First-principles data

Q: What does r²SCAN give for amorphous Si₀.₈₈Mg₀.₁₂O₁.₇₂N₀.₁₁ (remark: a learned potential made the glass)?
A: The static dielectric constant is 4.811.

Task: estimate the r²SCAN result for amorphous Al₂O₃-B₂O₃ (molar ratio 51:49) (remark: a learned potential made the glass).
Answer: static dielectric constant 6.058

Task: estimate the r²SCAN result for amorphous Si₀.₆₁Al₀.₃₉O₁.₀₈N₀.₄₈ (remark: a learned potential made the glass).
Answer: static dielectric constant 6.714

Task: estimate the r²SCAN result for amorphous SnO₂-Ga₂O₃-WO₃-ZnO (molar ratio 71.3:6.4:11.7:10.6) (remark: a learned potential made the glass).
Answer: static dielectric constant 15.767

Task: estimate the r²SCAN result for amorphous ZrO₂-Al₂O₃ (molar ratio 72.6:27.4) (remark: a learned potential made the glass).
Answer: static dielectric constant 17.565

Task: estimate the r²SCAN result for amorphous B59N41 at 3.317 g/cm³ (remark: a learned potential made the glass).
Answer: static dielectric constant 10.569

Q: What does r²SCAN give for amorphous In₂O₃-ZnO-SnO₂ (34 mol% SnO₂ and 30.7 mol% In₂O₃, balance ZnO) (remark: a learned potential made the glass)?
A: The static dielectric constant is 15.960.

Q: What does r²SCAN give for amorphous Ge11In11Te78 (remark: a learned potential made the glass)?
A: The static dielectric constant is 31.954.

Q: What does r²SCAN give for amorphous Se₅₇Ge₄₃ (remark: a learned potential made the glass)?
A: The static dielectric constant is 16.135.

Task: estimate the r²SCAN result for amorphous Al₂O₃-SrO (molar ratio 34.2:65.8) (remark: a learned potential made the glass).
Answer: static dielectric constant 10.488

Q: What does r²SCAN give for amorphous Ge₄₁Se₃₈As₂₁ (remark: a learned potential made the glass)?
A: The static dielectric constant is 17.732.

Q: What does r²SCAN give for amorphous Si₀.₆₅N₀.₁₆H₀.₁₉ (mass density 2.004 g cm⁻³) (remark: a learned potential made the glass)?
A: The static dielectric constant is 10.366.